Formula  Case  Method  Remark  Fermi-level-independent charge state within the band gap of Si [e]
Si dangling bond (backed by two Si and one O) with added NH2 near the interface of La-doped HfO2/SiO2 on Si(001)  at a depth of 0.4 Å in Si, measured from interface 4 between its lower (001) face and SiO<sub>2</sub>  r²SCAN  one site in one model; shallow levels aren't counted; a lower structure may be missing; its depth differs with its charge  0.00